DFT results

Calculations on Ga5AlP5As in Cm, No. 8 (1.5 GPa) with DFT-LDA yield a hole eff. mass (directional harmonic avg.) of 0.230 m0.

Calculations on K2NaYF6 in Fm-3m, No. 225 with revPBE (remark: doubtful) yield a hole eff. mass (directional harmonic avg.) of 4.928 m0.